Simulation summary

Calculations on a sheet of NbWReS6 in Cm (2 layers) with PBE+D3(BJ) yield a mean nearest-neighbour (NN) spacing of 2.402 Å, a vertical distance between the top and bottom atoms of 9.275 Å and an average spacing between adjacent layers of 6.054 Å. Calculations on a slab model of the (001) surface of AuSn$_{4}$ (about 10 Å thick, with Bi for the outermost Sn) with DFT (PBE) yield a mean nearest-neighbour (NN) spacing of 2.851 Å, a vertical distance between the top and bottom atoms of 8.733 Å and a nearest-neighbour distance from a substitution site to the rest of the slab of 2.838 Å. Calculations on a (11$\bar{2}$0)-oriented surface of Zn$_{2}$SeTe in P3m1 (6.3 Å film) with DFT (PBE) yield a mean nearest-neighbour (NN) spacing of 2.481 Å, a slab thickness between the outermost nuclei of 4.726 Å and a separation of the closest pair of atoms of 2.405 Å. With DFT (PBEsol), we obtain for the (010) surface of Mg3Se2S in Cmc21 (10.8 Å film) a mean nearest-neighbour (NN) spacing of 2.449 Å, a slab thickness between the outermost nuclei of 8.825 Å and a separation of the closest pair of atoms of 2.322 Å. Calculations on the (11-20) surface of LaHg2 in P6/mmm (7.5 Å film) with DFT (PBEsol) yield a mean nearest-neighbour (NN) spacing of 3.058 Å and a slab thickness between the outermost nuclei of 5.288 Å. With DFT (PBE), we obtain for the (010) surface of CuBiTeSe in Pmc21 (4.4 Å film) a mean nearest-neighbour (NN) spacing of 2.500 Å, a slab thickness between the outermost nuclei of 3.612 Å and a separation of the closest pair of atoms of 2.389 Å. Calculations on a (100)-oriented surface of TeSe in C2 (11.1 Å film) with DFT (PBEsol) yield a mean nearest-neighbour (NN) spacing of 2.700 Å, a slab thickness between the outermost nuclei of 9.074 Å and a separation of the closest pair of atoms of 2.633 Å. Calculations on a sheet of PtZnO2 in P4/nmm (2 layers) with rev-vdW-DF2 yield a mean nearest-neighbour (NN) spacing of 2.059 Å, a vertical distance between the top and bottom atoms of 9.949 Å and an average spacing between adjacent layers of 6.218 Å. With PBE+D3(BJ), we obtain for a two-dimensional (2D) nanosheet of rhombohedral antimony selenide (1 layer) a mean nearest-neighbour (NN) spacing of 2.828 Å, a vertical distance between the top and bottom atoms of 6.895 Å and a cell parameter a of 3.998 Å. Calculations on a (11$\bar{2}$0)-oriented surface of Na$_{2}$TaNbO$_{6}$ in R$\bar{3}$ (5.5 Å film) with DFT (PBE) yield a mean nearest-neighbour (NN) spacing of 1.953 Å, a slab thickness between the outermost nuclei of 4.772 Å and a separation of the closest pair of atoms of 1.798 Å. Calculations on a (100)-oriented surface of CGeSi$_{4}$ in Imm2 (3.6 Å film) with DFT (PBEsol) yield a mean nearest-neighbour (NN) spacing of 2.063 Å, a slab thickness between the outermost nuclei of 5.971 Å and a separation of the closest pair of atoms of 1.809 Å. Calculations on the (110) surface of ScHfCu2 in P4/mmm (4.5 Å film) with DFT (PBEsol) yield a mean nearest-neighbour (NN) spacing of 2.565 Å, a slab thickness between the outermost nuclei of 2.594 Å and a separation of the closest pair of atoms of 2.544 Å.